DFT results

Task: estimate the DD-r2SCAN result for a Mn interstitial defect in diamond cubic Si (#227) (minimum-energy configuration at every charge state).
Answer: principal value of the isotropic elastic dipole tensor, P, for q = +2 and E_F = E_VBM (positive = expansive) 6.1 eV